crystal, space group, case, theory, remark, result, measured
orthorhombic titanium dioxide (TiO2), No. 62, "(010) slab, thickness t = 7.5 Å", RPBE, -, ionization potential (IP) 7.58 eV, TiO2 (phase not stated): ionisation energy = 7.3 eV
tetragonal BaFe2P2, No. 139, "(101) slab, thickness t = 14.5 Å", LDA, doubtful, electronic density of states near the Fermi level (within about 0.2 eV) 0.736 states/eV per atom, -